Calculated properties

With DFT (r2SCAN), we obtain for GeMn<sub>3</sub>Nb<sub>2</sub> (R-3m) a volume per atom of 14.2 Å^3/atom.
Calculations on In4GaP3As2 (R3m) with optB86b-vdW (remark: doubtful: it includes the strain energy of another functional's geometry) yield a ΔE<sub>f</sub> of -0.19 eV atom⁻¹.